| crystal | space group | case | functional | remark | result |
|---|---|---|---|---|---|
| bare Ag(111) surface | - | ordered monolayer of the sulfonic acid C6H6O3S (R-SO3H → RSO3* + ½ H2, R = phenyl) | optB88-vdW on rev-vdW-DF2 geometries | not checked against measurements; a small difference, which magnifies errors | incremental reaction energy per added molecule (3.47 → 3.97 nm⁻², negative if exothermic) -2.2 eV; incremental reaction energy per added molecule (3.97 → 4.63 nm⁻², negative if exothermic) -2.2 eV |
| product complex of the gas-phase ligand exchange Sb(N(CH3)2)3 + AlCl3 → Sb(N(CH3)2)2Cl + Al(N(CH3)2)Cl2 | - | singlet spin state | PW6B95-D3(BJ)//ωB97X-D3(BJ) | not checked against measurements | ΔH_298 with respect to the isolated reactants -209.9 kJ/mol |
| 3C-SiC | F-43m | Rh on Si's site, net spin 0 μB at charge +1 and 1 μB at charge 0 | HISS | - | generalized coordinate change ΔQ, charge states +1/0 0.76 amu^½ Å; peak atomic displacement for the +1/0 charge-state pair 0.08 Å |
| amorphous In-Ga-Zn oxide (In:Ga:Zn = 3:2:1) | - | O atom (neighbours Ga at 1.93 Å (which has 4 O), In at 2.04 Å (4 O), In at 2.20 Å (5 O), In at 2.50 Å (5 O); 2.03 Å from the defect) at an O vacancy (charge +2; the missing O was bonded to 1 In, 1 Ga and 1 Zn; nearest metals Ga at 2.1 Å, Zn at 2.1 Å, In at 2.2 Å, Ga at 3.1 Å and Ga at 3.3 Å) | LAK ΔSCF on r2SCAN geometries | not checked against measurements; a learned potential made the glass; without the cell's charged background, about 0.2 eV higher per unit of positive charge | E$_B$(O 1s) − ⟨E$_B$(O 1s, defect-free film)⟩ 1.06 eV |
| amorphous In-Ga-Zn oxide (In:Ga:Zn = 5:1:3) | - | O atom (bonded to 2 Ga and 1 Zn; 3.90 Å from the defect) at interstitial H (charge -1; as H on metal; nearest metals Zn at 1.7 Å, In at 1.9 Å, Zn at 2.5 Å, Ga at 2.9 Å and In at 3.2 Å) | r2SCAN | not checked against measurements; a learned potential made the glass; usually not the lowest form at this charge; without the cell's charged background, about 0.2 eV higher per unit of positive charge; with the core hole its sign may differ | initial-state O 1s binding energy relative to the average for oxygen in the defect-free film 0.73 eV; defect-induced initial-state shift in the O 1s binding energy of the same atom 0.02 eV |
| otherwise clean (10$\bar{1}$0)-oriented InN surface | - | reaction H2(g) + CH3* → H* + CH4(g) (exchange with a surface group; the molecule's H atom bonds to the surface group's C atom, and the rest of the molecule stays on the surface) at a surface In atom, adjacent N-H group, surface supercell of 1.61 nm² | transition-state theory on HSE06-D3(BJ)//r2SCAN+rVV10 | not checked against measurements | log10(rate/s⁻¹) per free site from the gas at 1 Torr, 400 °C -4.0; log10(rate/s⁻¹) per free site from the gas at 1 Torr, 550 °C -2.7; log10(rate/s⁻¹) per free site from the gas at 1 Torr, 700 °C -1.8 |
| elementary step CH$_2$CH$_2$CO* + O* → CHCH$_2$CO* + OH* on Ir(100) | - | - | rev-vdW-DF2 | not checked against measurements | ΔE of reaction with adsorbates at infinite separation -0.27 eV |
| HfO2 | Pca21 | Al on Hf's site next to N on O's site, charge -1, spin 1/2, on the O site with 3 Hf at a mean 2.10 Å, about C1 symmetry, nucleus: O with 3 Hf at 2.02 to 2.16 Å, 2.69 Å from the atom with the most spin | DD-PBE0 on HSE06 geometries | the electron may be partly the host's own | ¹⁷O isotropic hyperfine coupling constant -14.4 MHz; A$_{dip}$(¹⁷O) (A∥ = A$_{iso}$ + 2A_dip) -7.15 MHz; ¹⁷O quadrupole coupling constant 1.63 MHz; net spin within the atom's Voronoi cell 0.042 electrons |
| AlN(10$\bar{1}$0) with one NH$_2$ on each surface Al atom and one H on each surface N atom | - | C atom (in C9H17N2Zr; bonded to H, 2 C and Zr; one of 5 alike) of the adsorbed product of the step N-H* + ZrCp(NMe2)3 → N-Zr(C5H5)(NMe2)2* + HNMe2, coverage 1.08 × 10¹⁴ cm⁻² | r2SCAN ΔSCF on r2SCAN+rVV10 geometries | not checked against measurements; the product may have lower forms | C 1s BE shift referenced to C bonded to H, 2 C and Zr in gas-phase ZrCp(NMe2)3 -1.35 eV; initial-state part of the C 1s shift (relative to C bonded to H, 2 C and Zr in gaseous ZrCp(NMe2)3) -0.50 eV; final-state (screening) part of the C 1s shift (relative to C bonded to H, 2 C and Zr in gaseous ZrCp(NMe2)3) -0.85 eV |
| the gas-phase ligand exchange VCl4 + BH3 → VHCl3 + BH2Cl | - | - | collision-limit rate theory on PBE0-D3(BJ)//ωB97X-D3(BJ) | not checked against measurements; no saddle was found, and the real rate may be far lower; a second search found a slower path, over a saddle | upper-bound log₁₀[k$_∞$(100 °C)/(cm³ molec⁻¹ s⁻¹)] -11.7; upper-bound log₁₀[k$_∞$(200 °C)/(cm³ molec⁻¹ s⁻¹)] -10.8; upper-bound log₁₀[k$_∞$(300 °C)/(cm³ molec⁻¹ s⁻¹)] -10.1; upper-bound log₁₀[k$_∞$(400 °C)/(cm³ molec⁻¹ s⁻¹)] -9.7 |
| BiSbTe3 | P2/m | Re on Bi's site, an ordered alloy | r2SCAN+rVV10 with HSE06 band edges | an unsure finite-size correction; spin-orbit coupling matters here, and is left out; less sure for a partly filled d or f shell; a charge may not be stable; this method missed its lab check | donor level (+/0) above E$_v$ 0.44 eV; donor level (+/0) below E$_c$ 0.17 eV; acceptor level (0/-) above E$_v$ 0.58 eV; acceptor level (0/-) below E$_c$ 0.03 eV |
| amorphous Ga-Zn-O with Ga:Zn = 1:5 | - | O atom (bonded to 1 Ga and 3 Zn; 3.76 Å from the defect) at an O vacancy (charge +2; the missing O was bonded to 4 Zn; nearest metals Zn at 2.1 Å, Zn at 2.4 Å, Zn at 2.5 Å, Zn at 2.5 Å and Zn at 3.0 Å) | LAK on r2SCAN geometries | such values missed their lab check; a learned potential made the glass | ¹⁷O C_Q -1.95 MHz |